First-principles data

According to HSE06 hybrid DFT, a near-interface Ge dangling bond with three Ge back-bonds at GeO<sub>2</sub>/Ge(001) (1.5 Å into the Ge from interface 2, total charge 0, reaction: Ge• + HF → Ge-F + H) (remark: one path at one site in one model; the released atom ends up bonded, not free; the reactants have a lower arrangement; not checked against measurements) has a ΔE<sub>IS</sub> vs. DB⁰ + HF(g) of 0.11 eV.
At the r2SCAN+rVV10 level, a C dangling bond (backed by three Si) near the interface of SiO2 on the polar faces of 4H-SiC (0.8 Å into the 4H-SiC from interface 2, the C face, (000-1), of 4H-SiC against SiO2, total charge 0, reaction: C• + HF → C-F + H) (remark: one path at one site in one model; not checked against measurements) shows a ΔE<sub>IS</sub> vs. DB⁰ + HF(g) of 0.33 eV, a ΔE<sub>TS</sub> vs. DB⁰ + HF(g) of 2.80 eV, a FS energy referenced to the separated reactants, neutral dangling bond and gas-phase HF of 1.89 eV and a ΔE(∞), reactants and products each at infinite separation of 2.02 eV.
At the HISS level, a Si DB with three O nearest neighbours near the Si(001)/SiO<sub>2</sub> interface (model #2) (2.6 Å into the amorphous SiO2 from interface 1, total charge 0, reaction: Si• + HF → Si-F + H) (remark: one path at one site in one model; the released atom ends up bonded, not free; may include a change elsewhere in the stack; the reactants have a lower arrangement; not checked against measurements) shows a ΔE<sub>IS</sub> vs. DB⁰ + HF(g) of 0.45 eV.
According to LC-ωPBE, a Si dangling bond (backed by two Si and one O) near the interface of Al2O3 on Si(001) (0.6 Å into the Si from interface 1, the upper (001) face of Si against Al2O3, total charge 0, reaction: Si• + HF → Si-F + H) (remark: one path at one site in one model; the released atom ends up bonded, not free; not checked against measurements) has a ΔE<sub>IS</sub> vs. DB⁰ + HF(g) of -0.48 eV, a FS energy referenced to the separated reactants, neutral dangling bond and gas-phase HF of -0.73 eV and a ΔE(∞), reactants and products each at infinite separation of -0.01 eV.
At the LC-ωPBE level, Si dangling bond back-bonded to one Ge, one O and one Si near the interface of HfO<sub>2</sub>/SiO<sub>2</sub> on Si<sub>0.75</sub>Ge<sub>0.25</sub>(001) pseudomorphically strained to Si (0.6 Å into the Si0.75Ge0.25 from interface 1, the upper (001) face of Si0.75Ge0.25 against SiO2, total charge 0, reaction: Si• + HF → Si-F + H) (remark: one path at one site in one model; the released atom ends up bonded, not free; an end point may not be fully relaxed; the reactants have a lower arrangement; not checked against measurements) shows a ΔE<sub>IS</sub> vs. DB⁰ + HF(g) of -0.03 eV.
According to HISS, a threefold-coordinated Ga atom with one dangling bond and three N neighbours, near the interface between SiO<sub>2</sub> and the polar faces of Al<sub>0.25</sub>Ga<sub>0.75</sub>N (0.6 Å into the Al0.25Ga0.75N from interface 1, the metal face, (0001), of Al0.25Ga0.75N against SiO2, total charge 0, reaction: Ga• + HF → Ga-F + H) (remark: one path at one site in one model; the released atom ends up bonded, not free; an end point may not be fully relaxed; the start is hardly a minimum; not checked against measurements) has a ΔE<sub>IS</sub> vs. DB⁰ + HF(g) of -0.49 eV.
At the HSE06 hybrid DFT level, an In dangling bond (backed by two As and one O) near the interface of HfO2 on In-terminated InAs(001) (0.3 Å into the InAs from interface 1, the upper cation-terminated (001) face of InAs against HfO2, total charge 0, reaction: In• + HF → In-F + H) (remark: one path at one site in one model; the start was held apart, and is no minimum; the released atom ends up bonded, not free; the path dips below its start; not checked against measurements) shows a ΔE<sub>IS</sub> vs. DB⁰ + HF(g) of 0.09 eV.
At the r2SCAN meta-GGA level, the •Ga≡N3 defect near the Al<sub>2</sub>SiO<sub>5</sub>/GaN(0001) interface (0.9 Å into the GaN from interface 1, the Ga face, (0001), of GaN against Al2SiO5, total charge 0, reaction: Ga• + HF → Ga-F + H) (remark: one path at one site in one model; the start is hardly a minimum; not checked against measurements) shows a ΔE<sub>IS</sub> vs. DB⁰ + HF(g) of 1.14 eV.
At the r2SCAN+rVV10 level, a Si DB backed by three O atoms near the Si<sub>0.75</sub>Ge<sub>0.25</sub>(110)/SiO<sub>2</sub> interface, Si<sub>0.75</sub>Ge<sub>0.25</sub> strained to Si (4.3 Å into the amorphous SiO2 from interface 2, total charge 0, reaction: Si• + HF → Si-F + H) (remark: one path at one site in one model; not checked against measurements) shows a ΔE<sub>IS</sub> vs. DB⁰ + HF(g) of -0.25 eV, a ΔE<sub>TS</sub> vs. DB⁰ + HF(g) of 0.47 eV, a FS energy referenced to the separated reactants, neutral dangling bond and gas-phase HF of -1.21 eV and a ΔE(∞), reactants and products each at infinite separation of -1.10 eV.
According to LC-ωPBE, an undercoordinated Si atom with three Si neighbours near the interface of a HfO<sub>2</sub>/SiO<sub>2</sub> stack on Si(001) (0.6 Å into the Si from interface 4, the lower (001) face of Si against SiO2, total charge 0, reaction: Si• + HF → Si-F + H) (remark: one path at one site in one model; the released atom ends up bonded, not free; the reactants have a lower arrangement; not checked against measurements) has a ΔE<sub>IS</sub> vs. DB⁰ + HF(g) of -0.09 eV.